Ta2HfC3 (P-3m1), (10-10) surface, 11.0 Å thin film by PBEsol => mean NN distance 2.113 Å, distance between the top and bottom atomic planes of the slab 9.782 Å, shortest interatomic distance 1.991 Å
Pb3Ba (R-3m), (0001) surface, 22.9 Å thin film by PBEsol => mean NN distance 3.358 Å, distance between the top and bottom atomic planes of the slab 19.89 Å, shortest interatomic distance 3.192 Å
As (Cmce), sheet, 1 layer by PBE+D3(BJ) => mean NN distance 2.471 Å, thickness between the outermost atoms 2.413 Å, lattice parameter a 3.730 Å, b lattice parameter 4.440 Å
wurtzite BeTe, (11-20) surface, 12.0 Å thin film by PBE => mean NN distance 2.410 Å, distance between the top and bottom atomic planes of the slab 10.25 Å, shortest interatomic distance 2.362 Å
Hf3CN2 (Immm), (001) surface, 4.8 Å thin film by r2SCAN => mean NN distance 2.220 Å, distance between the top and bottom atomic planes of the slab 3.080 Å, shortest interatomic distance 2.209 Å
W3Ge2Si4 (Fmm2), (010) surface, 13.9 Å thin film by PBE => mean NN distance 2.570 Å, distance between the top and bottom atomic planes of the slab 12.05 Å, shortest interatomic distance 2.488 Å
CuPt-ordered Ga2PAs (R3m), (11-20) surface, 7.8 Å thin film by PBEsol => mean NN distance 2.359 Å, distance between the top and bottom atomic planes of the slab 6.582 Å, shortest interatomic distance 2.324 Å
CdZn4Se5 (I-4m2), (100) surface, 8.0 Å film by LDA => mean NN distance 2.397 Å, distance between the top and bottom atomic planes of the slab 6.564 Å, shortest interatomic distance 2.367 Å